Computed values

## Co3PdSi4 (R3)
r2SCAN results
mean density of states in a window of roughly ±0.2 eV centred on EF: 0.407 states/eV per atom

## AlB2-type ScB2 (P6/mmm)
r2SCAN results
mean density of states in a window of roughly ±0.2 eV centred on EF: 0.280 states/eV per atom
average Fermi velocity: 6.343 10⁵ m/s

## NiAs-type PtSn (P63/mmc), +2% uniaxial strain along [1-100]
SCAN results
mean density of states in a window of roughly ±0.2 eV centred on EF: 0.338 states/eV per atom
average Fermi velocity: 10.46 10⁵ m/s

## Ni6BSi2 (P-62m)
r2SCAN results
mean density of states in a window of roughly ±0.2 eV centred on EF: 0.433 states/eV per atom

## TiNbN2 (P-6m2)
WC results
mean density of states in a window of roughly ±0.2 eV centred on EF: 0.634 states/eV per atom
average Fermi velocity: 2.430 10⁵ m/s
largest single-site spin moment (m_max): 0.001 μ_B

## Ta2WCN2 (Pm), -2.4% biaxial strain in the (010) plane
LDA results
mean density of states in a window of roughly ±0.2 eV centred on EF: 0.139 states/eV per atom

## Ti4Fe2O (C2/m)
PW91 results
remark: doubtful
mean density of states in a window of roughly ±0.2 eV centred on EF: 0.922 states/eV per atom

## SrSnS3 (Amm2), at 4.5 GPa
PBE results
mean density of states in a window of roughly ±0.2 eV centred on EF: 0.210 states/eV per atom

## VSnS4, sheet
LDA (VWN) results
mean density of states in a window of roughly ±0.2 eV centred on EF: 0.483 states/eV per atom
spin polarization ratio near the Fermi energy: 23.59 %
largest single-site spin moment (m_max): 0.497 μ_B

## Ba2BiNbO6 (P4/mmm), at 10 GPa
r²SCAN+D3(BJ)-ATM results
mean density of states in a window of roughly ±0.2 eV centred on EF: 0.132 states/eV per atom

## RuCoSi2 (P21), -4.5% biaxial strain in the (001) plane, other dimensions held
vdW-DF-cx results
mean density of states in a window of roughly ±0.2 eV centred on EF: 0.681 states/eV per atom

## CoPbH3 (Cmcm), +2.4% biaxial strain in the (010) plane, other dimensions held
rVV10 results
mean density of states in a window of roughly ±0.2 eV centred on EF: 0.493 states/eV per atom
energy difference ΔE with respect to the unstrained lattice: 5.985 meV/atom
average in-plane stress (tensile positive): 3.186 GPa

## Hg3Zn (Fm-3m)
PBEsol results
mean density of states in a window of roughly ±0.2 eV centred on EF: 0.290 states/eV per atom
E − E(Pm-3m): 11.52 meV/atom

## body-centered cubic elemental tin
LDA results
mean density of states in a window of roughly ±0.2 eV centred on EF: 0.571 states/eV per atom
average Fermi velocity: 14.83 10⁵ m/s

## AlAg (C2/m), +0.5% biaxial strain in the (100) plane
optB88-vdW results
mean density of states in a window of roughly ±0.2 eV centred on EF: 0.372 states/eV per atom
average Fermi velocity: 9.568 10⁵ m/s

## Pt3NiGeSi3 (Pm)
LDA+SOC results
mean density of states in a window of roughly ±0.2 eV centred on EF: 0.286 states/eV per atom